Computed values

When PtCuF6 in P-1, triclinic is calculated with DFT-r2SCAN, the ΔE_f is -1.66 eV atom⁻¹.

We ran DFT-HSE06 on germanium at a substitutional site next to indium at a substitutional site (Ge_Si–In_Si) in diamond cubic elemental silicon and found that its pairing energy (Ge_Si (q = 0) + In_Si (q = -1) ⇌ (Ge_Si–In_Si) (q = -1), energy released on pairing) is 0.03 eV.